Calculated properties

| Formula | Symmetry | Functional | Remark | Energy of formation [eV/atom] |
|---|---|---|---|---|
| Pb2SSeTe2 | C2 | DFT-r2SCAN | doubtful: it includes the strain energy of another functional's geometry | -0.14 |
| Pb$_2$Sn$_2$Se$_3$Te | #47 | mBEEF | - | -0.38 |
| Ba2CaSrNb2O9 | P-3m1 | DFT-PBEsol | - | -2.92 |
| CaZn5S4Te2 | P3m1 | r2SCAN+SOC | doubtful: it includes the strain energy of another functional's geometry | -0.88 |
| TiVTaC$_3$ | #44 | DFT (LDA) | doubtful: it includes the strain energy of another functional's geometry | -0.71 |
| NbMoB2 | Pmc21 | PET-OMat-S (machine-learned potential) | - | -0.63 |
| Y$_6$NbO$_{12}$ | #148 | DFT-r2SCAN | - | -3.62 |
| SrMg$_4$O$_5$ | #12 | MACE-MPA-0 (machine-learned potential) | - | -2.71 |